| compound | space group | system | functional | remark | result |
|---|---|---|---|---|---|
| orthorhombic CaInClBr<sub>2</sub> | Cmcm, orthorhombic | - | r2SCAN | - | volume 31.4 Å³ per atom |
| (101)-oriented tetragonal PtAu<sub>4</sub>Cu<sub>5</sub> surface | P4/mmm, tetragonal | film 11.0 angstroms in thickness | r2SCAN | - | surface energy 1.46 J/m² |
| V12Ga3Sn | Pmmm | - | PBEsol | - | density of states within about 0.4 eV of the Fermi level 1.346 states/eV per atom |
| monoclinic Hf<sub>3</sub>ZrTiSe<sub>10</sub> | Cm, monoclinic | 2D sheet, number of layers: 2 | HSE06+D3 | - | calculated smallest direct gap 0.915 eV |
| Zr2CoSi2 | C2/m | - | r2SCAN+rVV10 | - | density of states within about 0.2 eV of the Fermi level 0.666 states/eV per atom |
| orthorhombic SrCaRu<sub>2</sub>O<sub>6</sub> | Amm2, orthorhombic | - | PBEsol+DMFT | - | largest lasting moment of a d shell in the paramagnet 1.480 μB; largest instantaneous moment of a d shell 1.954 μB |
| tetragonal tungsten digermanide (WGe<sub>2</sub>) | I4/mmm, tetragonal | Pd<sub>W</sub>, sublattice concentration 1/9 | SCAN+rVV10 | doubtful: it includes the strain energy of another functional's geometry | substitution energy 0.63 eV |
| monoclinic Zr<sub>4</sub>NiPtGe<sub>2</sub>Si<sub>2</sub> | Cm, monoclinic | - | vdW-DF3-opt2 | - | density of states within about 0.4 eV of the Fermi level 0.515 states/eV per atom |
| monoclinic Sc<sub>5</sub>BiSb<sub>3</sub>Te | Cm, monoclinic | - | PBEsol | - | density of states within about 0.4 eV of the Fermi level 0.323 states/eV per atom; energy of mixing from Sc5Bi4Te and Sc5Sb4Te in the I4/m structure 0.943 meV/atom |
| ScGe2BiSe5 | P3m1 | Ag substituting for Ge (site 2 of 2), 1 in 8 | PET-OMAD-S (machine-learned potential) | doubtful: it includes the strain energy of another functional's geometry | substitution energy 0.39 eV |
| KNa2BiBr6 | R3 | - | HSE06 | - | lattice constant a 7.625 Å; lattice constant c 20.68 Å |
| tetragonal MgSnSb<sub>2</sub> | I-42d, tetragonal | Ca<sub>Mg</sub>, sublattice concentration 1/10 | optB86b-vdW | - | calculated widest gap near the Fermi level 0.335 eV; calculated gap between filled and empty levels 0.335 eV |